DFT results

At the DFT (r2SCAN) level, hafnium manganese gallium carbide (HfMnGaC) (P6̄m2) shows a density of states within about 0.2 eV of the Fermi level of 0.494 states/eV per atom, a spin polarisation near the Fermi level of -31.71 % and a largest spin moment on one atom of 1.970 μB.